First-principles data

DD-PBE0 on HSE06 geometries gives the platinum-carbon pair (Pt_Si–Cᵢ) in diamond cubic Si (charge +1, spin 1/2, about Cs symmetry, nucleus: Si with 4 Si at 2.32 to 2.36 Å, 3.29 Å from the atom with the most spin, mean of 2 alike) (remark: the isotropic part lacks core polarization) an isotropic ²⁹Si hyperfine coupling a of -43.3 MHz and an axial ²⁹Si hyperfine coupling b (A∥ = a + 2b) of -5.90 MHz.
r²SCAN+rVV10 gives the reaction Zn* + 2 Cl* + CH3CN(g) → Zn vacancy + ZnCl2(CH3CN)(g) at a top Zn atom (originally bonded to 4 Cl) on (100) facet of δ-ZnCl₂ (1.82 nm² surface cell) (remark: not checked against measurements) an overall reaction energy per atom removed of 1.90 eV.
LC-ωPBE-D3(BJ)/SMD//B3LYP-D4 predicts that the oxidative attack of Br₂ on the Al–Sb bond of the Al(OH)₂(H₂O)–SbH₂ cluster model of AlSb in water (one-step oxidation, [etchant] = 1 M, 3 extra explicit H2O) (remark: this method missed its lab check; includes the metal's uptake of water; the metal may hold too few waters) has a Gibbs energy of the reactant complex relative to the separated reactants (25 °C) of 3.4 kJ/mol, a Gibbs energy of the transition state relative to the separated reactants (Sb-Br forms, Al-Sb breaks and Br-Br breaks, 25 °C) of 36.5 kJ/mol and a Gibbs energy of the product complex relative to the separated reactants (25 °C) of -331.2 kJ/mol.
harmonic transition-state theory on optB88-vdW//rev-vdW-DF2 predicts that cleavage of hydrogen from surface-bound SiHCH₃, with SiCH₃ and H both staying adsorbed, on TaSi₂(101̄2) terminated by silicon (remark: the same calculation in rev-vdW-DF2 missed its lab check on barriers; the surface itself rearranges) has a log10 of the forward rate constant in s⁻¹ (200 °C) of 11.2, a log10 of the forward rate constant in s⁻¹ (300 °C) of 11.5 and a log10 of the forward rate constant in s⁻¹ (400 °C) of 11.8.
r²SCAN ΔSCF on r²SCAN+rVV10 geometries gives a surface Ta atom (bonded to 5 N, and to O of the adsorbate; 0.6 Å below the adsorbate-free surface's top heavy atom) beside intact adsorbed iPrOH on distorted, bare (100) slab of cubic TaN (coverage 0.65 × 10¹⁴ cm⁻²) (remark: its lab check passed, but had no case like this; the thin slab distorts; the surface is metastable, as it has a lower form; the slab is probably too thin, so it may be 0.4 eV off; its calibration, in a metal, may not carry over) a core-level Ta 4f7/2 binding energy (from the Fermi level, calibrated to one measured line) of 23.94 eV.
PBE0-D3(BJ) predicts that the gas-phase reaction SiCl3(NiPr2) → SiCl3(NHiPr) + propene (remark: not checked against measurements) has a reaction enthalpy at 298 K of 67.7 kJ/mol and a reaction entropy at 298 K and 1 bar of 201 J/(mol K).
HSE06 hybrid DFT predicts that chromium replacing silicon (Cr_Si) in alpha-quartz O₂Si (charge -2, spin 2, about C2 symmetry, nucleus: Si with 4 O at 1.56 to 1.65 Å, 3.11 Å from the atom with the most spin, mean of 2 alike) (remark: the isotropic part lacks core polarization) has an isotropic ²⁹Si hyperfine coupling a of -0.51 MHz and an axial ²⁹Si hyperfine coupling b (A∥ = a + 2b) of -0.54 MHz.
r²SCAN-D4//ωB97X-D3(BJ) predicts that gaseous ScF2 (name: scandium difluoride) (remark: not checked against measurements) has a vertical ionization energy of 7.07 eV, a vertical electron affinity of 0.88 eV, an adiabatic electron affinity of 0.90 eV and an anion vertical detachment energy of 0.95 eV.
PBE0-D3(BJ) on r²SCAN+rVV10 geometries predicts that one H2O molecule in porous organosilicate glass (SiCOH) with two methyl groups to three Si (modelled as Si27C18O45H54) (at one cell's lowest site, centred 2.34 Å from the nearest atom of the undisturbed glass, closest contact H to O 1.99 Å) (remark: not checked against measurements; the glass is a bond-switching model) has a solution energy (from the free gas, negative if bound) of -0.46 eV.
r²SCAN+rVV10 predicts that perovskite SrTiO₃ with 1 Ti replaced by Zr in a supercell of 4 formula units ((110) layer strained to match SrRuO₃ in plane, space group P1, pseudocubic setting with a ≤ b) (remark: not checked against measurements; for one orientation of the dopants; the cell is polar, so this may be a frozen ferroelectric's response; omits the quantum motion that keeps real SrTiO3 non-polar; includes local shifts around the defects) has an ionic polarization from formal charges of 11.1 μC/cm².
RPBE//rev-vdW-DF2 gives the reaction CH2CHCHCH2O* + O* → CH2CHCCH2O* + OH* on Ru(10-15) an activation barrier from the separately adsorbed reactants of 2.43 eV.
rev-vdW-DF2 predicts that the reaction 2 Al(CH3)2Cl(g) + 1/3 [CuI]3(g) → Cu(s) + Al(CH3)2I(g) + Al(CH3)Cl2(g) + CH3(g) (remark: this method missed its lab check, putting depositions too far uphill) has an electronic reaction energy of 1.01 eV, a reaction free energy with each gas at 1 bar (200 °C) of 0.57 eV, a reaction free energy with each gas at 1 bar (300 °C) of 0.49 eV and a reaction free energy with each gas at 1 bar (400 °C) of 0.42 eV.
HSE06 hybrid DFT predicts that a dangling bond on a Ga atom back-bonded to two As and one O, near the interface between Al₂O₃ and GaAs(001) terminated by Ga (GaAs side of interface 2 with Al₂O₃ (lower GaAs(001) face, cation-terminated), distance 0.5 Å) (remark: one site in one model; this method failed its lab check on Si and SiC) has a transition level above valence band of GaAs (+1/0) of 0.86 eV and a transition level above valence band of GaAs (0/-1) of 1.05 eV.
transition-state theory on rev-vdW-DF2//r²SCAN+rVV10 gives the reaction [C2H3O2]* + HfI4 → I* + [C2H3O2]HfI3 at a full inhibitor layer of acetic acid (bound by AcOH + NH2* → C2H3O2* + NH3; 4.3 per nm²) on amorphous Si₃N₄ surface with 4.3 NH₂ nm⁻² and 4.3 NH nm⁻² (1.16 nm² supercell, gas pressure 10 Pa) (remark: not checked against measurements; its edge-sharing tetrahedra may be unusually reactive; one patch of a glass that a learned potential made; the slab has a lower form; with estimated vibrations) a log10 of the net rate per site in s⁻¹, ignoring competing reactions (150 °C) of -21.1, a log10 of the net rate per site in s⁻¹, ignoring competing reactions (250 °C) of -17.5 and a log10 of the net rate per site in s⁻¹, ignoring competing reactions (350 °C) of -15.1.
rev-vdW-DF2 on r²SCAN+rVV10 geometries gives Sb adatom on a free-standing 1H-MoTe₂ monolayer with a V_Te2 column vacancy (top and bottom Te of the same column missing) (remark: the same calculation in r2SCAN+rVV10 missed its lab check) a binding energy (at its deepest site, against the free atom, positive if bound) of 3.26 eV, an energy relative to the free atom (at the transition state for passing through) of -2.85 eV, an energy relative to an adatom on the pristine sheet (at its deepest site) of -2.69 eV and an energy relative to an adatom on the pristine sheet (at the transition state for passing through) of -2.27 eV.
r²SCAN with semicore states predicts that an O atom (bonded to 1 In and 2 Ga at 1.83 to 2.20 Å) in a-InGaZnO₄ (low density, 5.24 g/cc) (defect-free, melt-quenched sample 3) (remark: such values missed their lab check; a learned potential made the glass) has a quadrupole coupling C_Q of ¹⁷O of 6.44 MHz.